GaN(0001) with 75% OH and 25% H2O on the top-layer Ga sites, surface O atom (bonded to Ga, and to Mo of the adsorbate; 0.1 Å below the adsorbate-free surface's top heavy atom) beside the adsorbed product of the step O-H* + MoO2Cl2 → O-MoO2Cl* + HCl, coverage = 0.95/nm2 / HSE06 ΔSCF on r2SCAN+rVV10 geometries (remark: its lab check passed, but had no case like this; the slab has an unscreened polarization field; the surface is metastable, as it has a lower form; the slab's own field lowers the top's lines by roughly 0.2 eV against the substrate's; the product may have lower forms) / EB(O 1s) (adsorbate-free surface E_vac = 0, calibrated to one experimental line) 535.03 eV
O(2×1)/Mo(110) with threefold-hollow adsorption at θ_O = 0.5, surface O atom (bonded to 3 Mo, and to Mo of the adsorbate; 0.1 Å above the adsorbate-free surface's top heavy atom; one of 2 alike) beside reacted MoCl5 (split into Cl4Mo (on Mo and O) and Cl (on Mo)), coverage = 0.89/nm2 / r2SCAN ΔSCF on r2SCAN+rVV10 geometries (remark: its lab check passed, but had no case like this; other products may be lower) / oxygen 1s electron binding energy below the Fermi level after calibration against a single experimental peak 530.57 eV
(101)-oriented α-cristobalite SiO2 with a single-silanol surface concentration of 4.9 × 10¹⁴ cm⁻², surface O atom (bonded to H and Si, and to Ru of the adsorbate; level with the adsorbate-free surface's top heavy atom) beside the adsorbed product of the step O-H* + RuCp2 → O-Ru(C5H5)* + CpH, coverage = 0.61/nm2 / HSE06 ΔSCF on r2SCAN+rVV10 geometries (remark: its lab check passed, but had no case like this; the product may have lower forms) / EB(O 1s) (adsorbate-free surface E_vac = 0, calibrated to one experimental line) 539.27 eV / EB(O 1s) − EB(substrate O 1s) 1.32 eV
hydroxylated monoclinic HfO2(-111), with 2.3 terminal OH and 2.3 bridging OH per nm², surface O atom (bonded to Mo of the adsorbate; accepting an H bond from O; 1.4 Å above the adsorbate-free surface's top heavy atom) beside the adsorbed product of the step O-H* + MoF6 → O-MoF5* + HF, coverage 0.76 per nm² / PBEsol ΔSCF on r2SCAN+rVV10 geometries (remark: its lab check passed, but had no case like this; the product may have lower forms; less sure, as electrons probably drifted into a level that the hole pulls down) / EB(O 1s) (adsorbate-free surface E_vac = 0, calibrated to one experimental line) 536.85 eV / EB(O 1s) − EB(substrate O 1s) 1.50 eV